Simulation summary

r2SCAN with spin–orbit coupling run on Ca2Nb2O7 [No. 12] finished: valence-band spin-splitting energy = 0.00 meV, spin-splitting parameter α of the valence band = 0.00 eV Å, spin-orbit-induced spin splitting in the conduction band = 0.00 meV, conduction band spin splitting parameter αc = 0.00 eV Å
r2SCAN with spin–orbit coupling run on NaBaLaCl6 [No. 163] finished: valence-band spin-splitting energy = 0.00 meV, spin-splitting parameter α of the valence band = 0.00 eV Å, spin-orbit-induced spin splitting in the conduction band = 0.00 meV, conduction band spin splitting parameter αc = 0.00 eV Å
r2SCAN with spin–orbit coupling run on Na2CdBr4 [No. 65] finished: valence-band spin-splitting energy = 0.00 meV, spin-splitting parameter α of the valence band = 0.00 eV Å, spin-orbit-induced spin splitting in the conduction band = 0.00 meV, conduction band spin splitting parameter αc = 0.00 eV Å
r2SCAN with spin–orbit coupling run on Na2In3GaBr6 [C2/m] finished: valence-band spin-splitting energy = 0.00 meV, spin-splitting parameter α of the valence band = 0.00 eV Å, spin-orbit-induced spin splitting in the conduction band = 0.00 meV, conduction band spin splitting parameter αc = 0.00 eV Å
r2SCAN with spin–orbit coupling run on K3Ac2BiS6 [No. 12] finished: valence-band spin-splitting energy = 0.00 meV, spin-splitting parameter α of the valence band = 0.00 eV Å, spin-orbit-induced spin splitting in the conduction band = 0.00 meV, conduction band spin splitting parameter αc = 0.00 eV Å
r2SCAN with spin–orbit coupling run on LiPbVO4 [No. 11] finished: valence-band spin-splitting energy = 0.00 meV, spin-splitting parameter α of the valence band = 0.00 eV Å, spin-orbit-induced spin splitting in the conduction band = 0.00 meV, conduction band spin splitting parameter αc = 0.00 eV Å
r2SCAN with spin–orbit coupling run on (H3O)PF6 [No. 2] finished: valence-band spin-splitting energy = 0.00 meV, spin-splitting parameter α of the valence band = 0.00 eV Å, spin-orbit-induced spin splitting in the conduction band = 0.00 meV, conduction band spin splitting parameter αc = 0.00 eV Å
r2SCAN with spin–orbit coupling run on C11H16Cl2N2O2Zn [P-1] finished: valence-band spin-splitting energy = 0.00 meV, spin-splitting parameter α of the valence band = 0.00 eV Å, spin-orbit-induced spin splitting in the conduction band = 0.00 meV, conduction band spin splitting parameter αc = 0.00 eV Å